Simulation summary

Q: What does HSE06 hybrid DFT give for isolated Co adatom on an unsupported hBN monolayer (remark: such sites, shapes and spins missed their lab check)?
A: The net spin polarization N_↑ − N_↓ in the +1 charge state is 2 Bohr magnetons, the Co–N bond length to the nearest neighbor (q = +1) is 2.20 Å, the Bader charge of the Co atom in charge state +1 is 0.78 e, the net spin polarization N_↑ − N_↓ in the 0 charge state is 3 Bohr magnetons, the Co–N bond length to the nearest neighbor (q = 0) is 2.45 Å and the Bader charge of the Co atom in charge state 0 is 0.08 e.

Task: estimate the r2SCAN meta-GGA result for AlN in P63mc (wurtzite structure, in uniaxial strain normal to (0001), lateral lattice held).
Answer: volume strain ε_V in tension at ε = 1.2% 1.2 %, volume strain ε_V in tension at ε = 3% 3.0 %, volume strain ε_V in tension at ε = 6% 6.0 %, volume strain ε_V in tension at ε = 9% 9.0 %, volume strain ε_V in tension at ε = 12% 12.0 % and volume strain ε_V in tension at ε = 15% 15.0 %

Q: What does RPBE//rev-vdW-DF2 give for SiCl2I2* dissociation into SiCl2I* and I* on the Si-terminated C49-TiSi2(021) surface (a < c < b) (remark: not checked against measurements; the surface itself rearranges; a bond is so stretched that an adsorbate may be little more than its pieces)?
A: The surface reaction energy ΔE, each adsorbate in its own cell is -0.77 eV.

Q: What does rev-vdW-DF2 give for the BHOC(CH3)(CHC(CH3)(O)) surface species on Ir(211)?
A: The longest C–C bond in the adsorbed species is 1.51 Å.

Q: What does HISS give for N_O in amorphous In-Zn oxide (In:Zn = 1:2) (at an O site originally bonded to Zn at 2.00 Å, In at 2.08 Å, Zn at 2.09 Å, In at 2.09 Å) (remark: a learned potential made the glass; not checked against measurements, and a related check on crystals missed; one site in one model; may include the glass's own relaxation)?
A: The E_CBM - E(−1/+1) is 0.76 eV and the E(−1/+1) - E_VBM is 2.24 eV.

Q: What does r²SCAN+rVV10 give for the reaction Hf(OtBu)4 → Hf(OtBu)3* + OtBu* (Hf(OtBu)4 = tetrakis(tert-butoxo)hafnium) on OH-terminated amorphous Ta2O5 (4.7 OH nm⁻²) (1.27 nm² cell) (remark: crowded by its periodic images; one patch of a glass that a learned potential made; the slab has a lower form)?
A: The q_Bader of the reacting Ta atom at the transition state is 3.03 e and the q_Bader of the reacting Hf atom at the transition state is 2.66 e.

Q: What does B2GP-PLYP-D3(BJ)//ωB97X-D3(BJ) give for the gas-phase dissociative electron attachment e⁻ + NsBu2 → CH3CH2CH(CH3)NC(CH3)CH2CH3 + H⁻ (parent molecule: di-sec-butylaminyl radical) (remark: not checked against measurements)?
A: The 0 K thermochemical threshold energy is 0.63 eV.

Q: What does r2SCAN meta-GGA give for an O atom (bonded to 2 In and 1 Ga at 1.80 to 2.18 Å) in a-InGaZnO (In:Ga:Zn = 2:3:1) (defect-free, quenched sample 1) (remark: such values missed their lab check; a learned potential made the glass)?
A: The ¹⁷O quadrupolar coupling constant C_Q is 4.12 MHz and the EFG tensor asymmetry is 0.37.

Q: What does a mean-field microkinetic model on r²SCAN+rVV10//rev-vdW-DF2 (worse than guessing on published processes) give for Rh thermal ALD process RhCl3/NH3/H2 on Rh(111) (doses: 10 Pa for 2 s then 100 Pa for 10 s then 100 Pa for 10 s, with 5 s purges) (remark: this model missed its lab check; the slab's lower magnetic state isn't used; unlimited, CVD-like growth from an endless supply of gas)?
A: The net number of Rh atoms deposited per unit area per cycle at 400 °C is 6.5 atoms/nm².

Q: What does ωB97X-D3(BJ) give for gaseous As(SH)⁻ (doublet, anion of: (sulfanyl)arsenic)?
A: The As-S internuclear distance is 2.242 Å.

Q: What does r²SCAN+rVV10//rev-vdW-DF2 give for the reaction MoCp(CO)2(NO)* → Mo(cyclo[CCHCHCHCH])(CO)2(NO)* + H* on Mo(110) precovered with 1.7 (Cp) per nm² (1.75 nm² cell) (remark: the same calculation in rev-vdW-DF2 missed its lab check on clean surfaces' barriers; the barrier may be too high, as the path starts above the reactants' lowest state; the clean surface's value is doubtful)?
A: The TS energy shift, covered minus clean surface, gas-referenced is 0.06 eV.

Task: estimate the B2GP-PLYP-D3(BJ)//ωB97X-D3(BJ) result for gaseous TaCl2(OH)⁻ (doublet, anion of: dichloro(hydroxo)tantalum).
Answer: electronic spin-state splitting E_quartet − E_doublet 0.34 eV

Task: estimate the HISS result for an oxygen monovacancy in InGaZnO4 in P2/m (with its cations ordered, on the O site with 3 In + 1 Zn neighbours at a mean 2.12 Å, net spin 1 μB at charge +1 and 0 μB at charge 0, in a metastable form at charge 0) (remark: one charge is never the lowest (negative U); such values missed their lab check).
Answer: E(q = +1, R_eq of q = 0) − E(q = +1, R_eq of q = +1) 1.35 eV and E(q = 0, R_eq of q = +1) − E(q = 0, R_eq of q = 0) 1.01 eV

Task: estimate the r²SCAN with half a core hole result for the O atom (of those within 4 Å) whose 1s level changes most at an O vacancy (charge 0) in a-InGaZnO (In:Ga:Zn = 3:1:2) (remark: such values missed their lab check; a learned potential made the glass; some sites may ionize in a larger cell; some sites include a lasting rearrangement of the glass).
Answer: maximum over 14 sites of the intensity-weighted mean energy of the O K-edge absorption in the 528–548 eV range, with 1 eV broadening and calibration to the measured ZnO peak 539.25 eV, dispersion (1 s.d.) of oxygen K-edge X-ray absorption centroids across 14 sites 0.29 eV, O K-edge XANES onset energy shift with respect to the same atom in the defect-free host, 14-site average -0.34 eV, O K-edge absorption onset shift relative to the same atom without the defect, minimum over 14 sites -0.87 eV, defect-induced shift of the O K-edge XAS onset for the same atom (highest of 14 sites) 0.10 eV and SD (1σ) of the shift in O K-edge XANES onset energy over 14 sites 0.27 eV

Task: estimate the HSE06 on r²SCAN geometries result for Ti substituting for Si at the (110) antiphase boundary in SiC in F-43m (after sliding sideways from the ideal structure, charge 0) (remark: not checked against measurements; the reference site may not be converged).
Answer: segregation energy at the site closest to the fault plane (negative = bound) 0.403 eV and ΔE_seg (most favorable site near the fault, negative = segregation favored) -0.328 eV

Q: What does ωB97M-V/SMD//B3LYP-D4 with 12 explicit outer waters give for [NbF6(H2O)]⁻ in aqueous solution (capped trigonal prismatic, singlet)?
A: The total IAO charge on the outer water molecules is -0.02 e.

Q: What does PBE0-D3(BJ)//ωB97X-D3(BJ) give for dissociative electron ionisation of an isolated Ir(CO)(NH3) molecule into Ir(CO)⁺, neutral NH3 and 2 outgoing electrons (remark: not checked against measurements)?
A: The 0 K thermochemical threshold energy is 10.36 eV.

Task: estimate the rev-vdW-DF2//r²SCAN+rVV10 result for SiH4 adsorbed on Cl-terminated Si0.5Ge0.5(100)-(2×1) (one Cl per dimer atom) (1.22 nm² cell) (remark: not checked against measurements; one random arrangement of the alloy).
Answer: energy of molecular adsorption, with negative values meaning bound -0.13 eV

Q: What does PBE0-D3(BJ)//ωB97X-D3(BJ) give for the gas-phase dissociative electron attachment e⁻ + BH2(iPr) → BH(iPr) + H⁻ (remark: not checked against measurements)?
A: The 0 K thermochemical threshold energy is 3.68 eV.

Q: What does r²SCAN-D4//ωB97X-D3(BJ) give for gaseous Co(O)H2 (name: dihydridooxocobalt) (remark: not checked against measurements; the double hybrid and the other functionals disagree; a ground state's spin is unsure)?
A: The vertical detachment energy (VDE) of the anion is 2.15 eV.

Q: What does ωB97M-V//PBE0-D3(BJ) give for the gas-phase reaction Cr(acac)3 + H2O → Cr(OH)(acac)2 + Hacac (acac: acetylacetonato) (remark: not checked against measurements)?
A: The heat of reaction at 298 K (ΔH, negative if exothermic) is 133.8 kJ mol⁻¹, the Gibbs free energy change of the reaction at 298 K and 1 bar is 112 kJ mol⁻¹, the Gibbs free energy change of the reaction at 500 K and 1 bar is 96 kJ mol⁻¹ and the Gibbs free energy change of the reaction at 700 K and 1 bar is 80 kJ mol⁻¹.

Q: What does RPBE//r²SCAN+rVV10 give for the reaction OH(surface) + 1/2 Cl2(g) → Cl(surface) + 1/2 O2(g) + 1/2 H2(g) on a-Al2O3 with surface OH (rearranged structure) after OH → Cl exchange at 1.8 sites/nm² (1.11 nm² cell) (remark: not checked against measurements; a rebuilt layer, which a real surface needn't reach; one patch of a glass that a learned potential made)?
A: The mean differential reaction energy over the range from zero to this coverage is 1.42 eV.

Task: estimate the LDA on PBEsol geometries result for atomic site-swapping disorder in Al5Mo in R-3c (long-range order parameter 0.74, where 1 is ordered and 0 random).
Answer: Fermi-level DOS per atom 0.34 states/(eV atom) and total energy per atom referenced to the perfect lattice 0.077 eV per atom

Q: What does scalar-relativistic r²SCAN give for the isolated neutral P–Nb diatomic system (lowest electronic state found)?
A: The E_HOMO at R = 1.8 Å is -4.59 eV and the E_HOMO at R = 2 Å is -4.85 eV.

Task: estimate the harmonic transition-state theory on RPBE//rev-vdW-DF2 result for the reaction Ru(C6H6)* → Ru* + C6H6* on Ru(10-15).
Answer: 200 °C forward rate constant, log10(k/s⁻¹) 0.7, 300 °C forward rate constant, log10(k/s⁻¹) 2.7, 400 °C forward rate constant, log10(k/s⁻¹) 4.1 and log10 of the reverse reaction rate per site in s⁻¹ at unit coverages and 300 °C 5.2

Task: estimate the ωB97X-D3(BJ) result for the reactant complex of the gas-phase ligand exchange Ni(tmeda)Cl2 + AlH(CH3)2 → NiH(tmeda)Cl + Al(CH3)2Cl (triplet; tmeda: tetramethylethylenediamine).
Answer: ΔS with respect to the free reactants at 298 K and 1 bar -182.0 J/(mol K), q_Hirshfeld (first reactant fragment) 0.32 e and spin density summed over the first reactant's atoms 2.00

Q: What does r²SCAN+rVV10 give for Y-doped wurtzite GaN with Y on 8.33% of cation sites ((0001) film at +2% biaxial strain, one quasi-random Ga44Y4N48 cell)?
A: The volume per cation is 24.20 Å3, the c/a lattice parameter ratio is 1.560, the mean wurtzite u value is 0.3855 and the mean biaxial stress (tension positive) is 7.2 GPa.

Task: estimate the r²SCAN+rVV10 result for the initially bare monoclinic ZrO2 (-111) surface at a HCl coverage of 6.8 nm⁻² (1.33 nm² cell) (remark: a rebuilt layer, which a real surface needn't reach).
Answer: ΔV_vac relative to the unmodified surface, referenced to the bulk-like potential in the slab interior 1.62 eV

Q: What does ωB97M-V/SMD//B3LYP-D4 give for the aqueous Sc(OH)2(H2O)-NHSc(OH)2(H2O) + HF2⁻ reaction (Sc–N cleavage, ScN cluster model) (3 further explicit waters, etchant at 1 mol/L, a path on which the metal first binds the new group) (remark: this method missed its lab check; includes the metal's uptake of water; the metal may hold too few waters; forms with a further bridge, which can be much lower, were left out)?
A: The E_elec(RC) rel. to isolated reactants is -176.6 kJ mol⁻¹, the electronic energy of TS1 (Sc–F bond formation) relative to the isolated reactants is -159.1 kJ mol⁻¹, the electronic energy of INT1 (scissile bond intact, new group other than water bound to the metal) relative to the isolated reactants is -210.0 kJ mol⁻¹, the electronic energy of the second transition state (formation of the Sc–F bond) with respect to the isolated reactants is -164.7 kJ mol⁻¹, the E_el(INT2) − E_el(separated reactants) with the bond intact and a new non-H2O ligand on the metal is -238.4 kJ mol⁻¹ and the third-transition-state electronic energy ΔE measured from the isolated reactants (Sc–N bond scission accompanied by H transfer) is -181.9 kJ mol⁻¹.

Q: What does transition-state theory on optB88-vdW//r²SCAN+rVV10 give for tricarbonyl(2,3-dimethylbutadiene)ruthenium adsorbed on a full inhibitor layer of 3-hexyne (bound by hexyne → C6H9* + ½ H2; 2.7 per nm²), less one molecule per cell, on bare Cu(111) (1.48 nm² cell) (remark: not checked against measurements; with estimated vibrations)?
A: The Arrhenius desorption activation energy of the intact molecule at 250 °C is 0.91 eV, the log10 of the first-order rate constant for molecular desorption in s⁻¹ at 150 °C is 7.6, the log10 of the first-order rate constant for molecular desorption in s⁻¹ at 250 °C is 9.7 and the log10 of the first-order rate constant for molecular desorption in s⁻¹ at 350 °C is 11.1.

Task: estimate the transition-state theory on r²SCAN+rVV10 (no better than guessing on published processes) result for the initial uptake of tetrakis(dimethylamido)hafnium after the inhibitor acetic acid (100 Pa; a full layer wherever it stays) on bare W(110) versus amorphous Si3N4 with 4.3 NH2 and 4.3 NH per nm² (precursor at 10 Pa) (remark: this method missed its lab check on sticking probabilities; first steps on ideal surfaces, not a film's selectivity; one patch of a glass that a learned potential made; the slab has a lower form; this approach missed its lab check on selectivity; uptake on Si3N4 may be too low; uptake on W(110) is rough).
Answer: log10 of the ratio of the uptake rate on W(110) to that on Si3N4 at 150 °C -16.3, log10 of the ratio of the uptake rate on W(110) to that on Si3N4 at 250 °C -13.3 and log10 of the ratio of the uptake rate on W(110) to that on Si3N4 at 350 °C -11.3

Task: estimate the transition-state theory on rev-vdW-DF2//r²SCAN+rVV10 result for tricarbonyl(trimethylenemethane)ruthenium adsorbed on a full inhibitor layer of trimethoxy(propyl)silane (bound by Si(nPr)(OMe)3 + H* → SiC5H13O2* + CH4O; 2.0 per nm²), less one molecule per cell, on model native oxide of W: a-WO3, 4.1 OH nm⁻² (1.46 nm² cell, gas at 10 Pa) (remark: not checked against measurements; one patch of a glass that a learned potential made; with estimated vibrations).
Answer: log10(θ) at adsorption-desorption equilibrium for the intact molecule, 250 °C, reactions ignored -7.3